First-principles data

Compound & Symmetry & System & Method & Remark & Result \\
\hline
Ni$_{3}$IrCo$_{5}$ & P31m & - & LDA & - & mean density of states in a window of roughly ±0.2 eV centred on E$_{F}$ 1.384 states/eV per atom; spin polarization near the Fermi level -30.76 %; largest atomic spin magnetic moment 1.638 μB \\
VSe & P6$_{3}$/mmc & -1.6% biaxial strain parallel to (0001) & TPSS & not the ground state & mean density of states in a window of roughly ±0.2 eV centred on E$_{F}$ 0.648 states/eV per atom; Fermi-surface average of v$_{F}$ 2.571 10⁵ m/s; spin polarization near the Fermi level 40.45 %; largest atomic spin magnetic moment 2.373 μB \\
ZnVZr$_{2}$ & P4/mmm & - & optB88-vdW & - & mean density of states in a window of roughly ±0.2 eV centred on E$_{F}$ 1.322 states/eV per atom; Fermi-surface average of v$_{F}$ 2.761 10⁵ m/s \\
TiAg2In & P2/m & on the lattice of ZrAg2In & BEEF-vdW & - & mean density of states in a window of roughly ±0.2 eV centred on E$_{F}$ 0.781 states/eV per atom; Fermi-surface average of v$_{F}$ 3.277 10⁵ m/s \\
AgKPCl$_{6}$ & C2 & - & GGA-PBEsol & - & mean density of states in a window of roughly ±0.2 eV centred on E$_{F}$ 0.326 states/eV per atom \\
NiLa$_{2}$Si$_{3}$ & Pmm2 & using the Sr$_{2}$NiSi$_{3}$ cell parameters & WC & - & mean density of states in a window of roughly ±0.2 eV centred on E$_{F}$ 0.611 states/eV per atom \\
W$_{2}$Pd$_{2}$TiHf & Imm2 & ε_[010] = +2.25%, uniaxial & rev-vdW-DF2 & - & mean density of states in a window of roughly ±0.2 eV centred on E$_{F}$ 1.170 states/eV per atom; energy difference ΔE with respect to the unstrained lattice 6.725 meV per atom; applied uniaxial stress (σ > 0 for tension) 5.115 GPa \\
W$_{3}$Ta & Immm & - & AM05+SOC & - & mean density of states in a window of roughly ±0.2 eV centred on E$_{F}$ 0.350 states/eV per atom; Fermi-surface average of v$_{F}$ 7.532 10⁵ m/s \\